formula	symmetry	case	functional	result
CuSe	P4/nmm	-	DFT (PBE)	density of electronic states g(E) within roughly 0.2 eV on either side of the Fermi level 0.684 states/eV per atom; average band velocity magnitude at EF 4.665 10⁵ m/s
ordered Cd0.5Hg0.5Se	Pmn2_1, orthorhombic	-	DFT (PBEsol)	Voigt–Reuss–Hill shear modulus 14.48 GPa; E_Hill 39.73 GPa; ν_VRH 0.372; longitudinal sound velocity vl (polycrystalline) 3.224 km/s; shear sound speed (polycrystalline) 1.455 km/s; elastic Debye temperature θD 159.8 K
SbBN2	Amm2, orthorhombic	-	rVV10	enthalpy of formation 0.29 eV per atom
paraelectric LiNbO3	R-3c	-0.5% biaxial strain in the (0001) plane	DFT (PBE)	out-of-plane strain ε⊥ for the (0001) orientation 0.368 %
Pd3PtGe2V2	Pm, monoclinic	-	DFT (r2SCAN)	calculated energy gap 0.00 eV
ordered Hf0.5Zr0.5Si0.75Ge0.25	Pm, monoclinic	(001)-plane biaxial strain: +2.4%, cell clamped out of plane	SCAN	density of electronic states g(E) within roughly 0.2 eV on either side of the Fermi level 0.264 states/eV per atom
Ag-Cu-Sn compound AgCuSn2	P-3m1, trigonal	-	DFT (PBEsol)	theoretical density 8.334 g cm⁻³; nearest-neighbor distance averaged over all atoms 2.672 Å; lattice parameter along the a axis 4.208 Å; lattice parameter c 5.312 Å; average distance from the Ag site to its 8 nearest neighbors 2.808 Å
ordered Ba0.5Ca0.5ZrO3	Cmmm, orthorhombic	-	SevenNet-0 (machine-learned potential)	relative energy E_rel vs. the P4/mmm (form 1) polymorph -24.33 meV/atom